First-principles data

Q: What does ωB97M-V//ωB97X-D3(BJ) give for gaseous ZrCl2(hmds) (name: (bis(trimethylsilyl)amido)dichlorozirconium) (remark: not checked against measurements)?
A: The adiabatic ionization energy (AIE) including structural rearrangement of the cation is 5.63 eV.

Q: What does ωB97M-V//ωB97X-D3(BJ) give for gaseous V(NCO)4 (name: tetrakis(isocyanato)vanadium) (remark: not checked against measurements)?
A: The AIE is 8.75 eV and the electron affinity (vertical) is 3.72 eV.

Task: estimate the ωB97M-V//ωB97X-D3(BJ) result for gaseous NbPhCl3 (name: trichloro(phenyl)niobium) (remark: not checked against measurements).
Answer: AIE 7.20 eV

Task: estimate the PBE0-D3(BJ)//ωB97X-D3(BJ) result for gaseous Cr(CO)4(NCMe) (name: (acetonitrile)tetracarbonylchromium) (remark: not checked against measurements; the double hybrid and the other functionals disagree; a ground state's spin is unsure).
Answer: AIE 6.68 eV

Q: What does CCSD(T)//ωB97X-D3(BJ) give for gaseous CrOCl4 (name: tetrachlorooxochromium) (remark: not checked against measurements; spin-contaminated)?
A: The adiabatic ionization energy (AIE) including structural rearrangement of the cation is 9.49 eV, the electron affinity (vertical) is 4.09 eV and the vertical electron detachment energy of the anion is 5.64 eV.

Q: What does CCSD(T)//ωB97X-D3(BJ) give for gaseous Co(CO)(NO)(CNMe) (name: carbonyl(methyl isocyanide)(nitrosyl)cobalt) (remark: not checked against measurements)?
A: The AIE is 6.69 eV, the electron affinity (vertical) is 0.38 eV, the electron affinity (adiabatic) is 1.24 eV and the vertical electron detachment energy of the anion is 2.05 eV.

Q: What does ωB97M-V//ωB97X-D3(BJ) give for gaseous ReBr5 (name: rhenium pentabromide) (remark: not checked against measurements)?
A: The AIE is 9.18 eV, the electron affinity (adiabatic) is 4.09 eV and the vertical electron detachment energy of the anion is 4.59 eV.

Task: estimate the PBE0-D3(BJ)//ωB97X-D3(BJ) result for gaseous Ni(OH)(hfac) (name: (hexafluoroacetylacetonato)(hydroxo)nickel) (remark: not checked against measurements; a ground state's spin is unsure).
Answer: AIE 9.71 eV

Q: What does ωB97M-V//ωB97X-D3(BJ) give for gaseous ZrCl2(dmae) (name: dichloro(2-dimethylaminoethoxo)zirconium) (remark: not checked against measurements)?
A: The AIE is 5.70 eV.

Task: estimate the ωB97M-V//ωB97X-D3(BJ) result for gaseous GaCl(hfac) (name: chloro(hexafluoroacetylacetonato)gallium) (remark: not checked against measurements).
Answer: AIE 7.28 eV

Q: What does PBE0-D3(BJ)//ωB97X-D3(BJ) give for gaseous Co(SiH3)(CO) (name: carbonyl(silyl)cobalt) (remark: not checked against measurements)?
A: The adiabatic ionization energy (AIE) including structural rearrangement of the cation is 7.60 eV.

Task: estimate the ωB97M-V//ωB97X-D3(BJ) result for gaseous Pt(CO)(PMe3) (name: carbonyl(trimethylphosphine)platinum) (remark: not checked against measurements).
Answer: AIE 7.17 eV

Q: What does PBE0-D3(BJ)//ωB97X-D3(BJ) give for gaseous Mn2(CO)10 (name: dimanganese decacarbonyl) (remark: the double hybrid and the other functionals disagree)?
A: The AIE is 7.87 eV.

Task: estimate the r2SCAN-D4//ωB97X-D3(BJ) result for gaseous Cu(hfac)2 (name: bis(hexafluoroacetylacetonato)copper) (remark: not checked against measurements; a ground state's spin is unsure).
Answer: AIE 9.27 eV

Task: estimate the ωB97M-V//ωB97X-D3(BJ) result for gaseous FeCpH(CO) (name: carbonyl(cyclopentadienyl)hydridoiron) (remark: not checked against measurements; unsure, as CCSD(T) disagrees).
Answer: adiabatic ionization energy (AIE) including structural rearrangement of the cation 6.90 eV

Task: estimate the r2SCAN-D4//ωB97X-D3(BJ) result for gaseous Co(CO)2(NO)(SMe2) (name: dicarbonyl(dimethyl sulfide)(nitrosyl)cobalt) (remark: not checked against measurements).
Answer: AIE 7.46 eV, electron affinity (vertical) 0.41 eV and adiabatic electron affinity for forming the anion as weakly bound fragments 0.97 eV